Ag2Mg8Rh (C2/m, monoclinic) by r2SCAN meta-GGA => electrons per atom (filled shells, Rh 4d) 9.0, band centre from the Fermi level (filled shells, Rh 4d) -2.11 eV, electrons per atom (filled shells, Ag 4d) 9.9, band centre from the Fermi level (filled shells, Ag 4d) -5.47 eV
Ac2CsIO8 (P2/m, monoclinic) by r2SCAN meta-GGA => electrons per atom (filled shells, Cs 5p) 5.9, band centre from the valence band top (filled shells, Cs 5p) -7.26 eV, electrons per atom (filled shells, Ac 6d) 1.0, band centre from the valence band top (filled shells, Ac 6d) -3.30 eV, electrons per atom (filled shells, Ac 5f) 0.4, band centre from the valence band top (filled shells, Ac 5f) -2.91 eV
Ag2PbInF8 (P-1) by r2SCAN meta-GGA => electrons per atom (filled shells, Ag 4d) 9.6, band centre from the valence band top (filled shells, Ag 4d) -1.68 eV, electrons per atom (filled shells, Pb 6s) 1.9, band centre from the valence band top (filled shells, Pb 6s) -4.97 eV, electrons per atom (filled shells, Pb 6p) 0.6, band centre from the valence band top (filled shells, Pb 6p) -4.14 eV
C2InSc3 (P63/mmc, hexagonal) by r2SCAN meta-GGA => electrons per atom (filled shells, Sc 3d) 1.7, electrons per atom (filled shells, In 5s) 1.4, band centre from the Fermi level (filled shells, In 5s) -4.92 eV, electrons per atom (filled shells, In 5p) 2.1, electrons per atom (filled shells, C 2p) 3.5, band centre from the Fermi level (filled shells, C 2p) -1.27 eV